First-principles data

## Ga2Te4Zr [No. 160]
rev-vdW-DF2 results
net spin moment: 0.0 Bohr magnetons per atom